the gas-phase dissociation TiHCl → TiH + Cl was studied in CCSD(T)//ωB97X-D3(BJ) (remark: not checked against measurements), where its energy required to break the bond at T = 0 K equals 5.01 eV.